DFT results

## HfZrPb2O6 (P4/mmm)
PBE results
formation energy per atom: -2.48 eV/atom

## Ag6SiSb (Pmm2)
PBEsol results
density: 9.513 g/cm3
nearest-neighbor distance averaged over all atoms: 2.843 Å
unit-cell edge length a: 4.629 Å
length of lattice vector b: 5.925 Å
c lattice constant: 5.073 Å
Si-site bond length averaged over the 12 nearest neighbours: 2.877 Å